First-principles data

We ran r2SCAN on Mg2MnWN4 in #2 and found that its volume is 9.5 Å³/atom.